Calculated properties

crystal; space group; functional; remark; magnetic moment [μB per atom]
Sr2NiH5; Pmn21; hybrid DFT (HSE06); -; 0.00
DyLiSe₂; No. 166; DFT (r2SCAN); 4f moments left out; 0.00
EuPbSe₂; No. 123; DFT (r2SCAN); -; 0.00
IrMnBa₂O₆; No. 164; r2SCAN+U; -; 0.00
NiCaF₅; No. 2; r2SCAN+U; -; 0.00
GaNi₃Ca₂; No. 12; DFT (r2SCAN); -; 0.00
Fe₃Na₉S₈; No. 8; DFT (r2SCAN); -; 0.00
In₂Ni₃; No. 51; DFT (r2SCAN); -; 0.00
SnBaTl₄Te₄; No. 166; r2SCAN+rVV10; -; 0.00
Lu2CSe; R-3m; r2SCAN+rVV10; -; 0.00
PdF₂ (palladium(II) fluoride); No. 227; DFT (PBE); -; 0.00
MnP-type MoAs; Pnma; DFT (r2SCAN); -; 0.00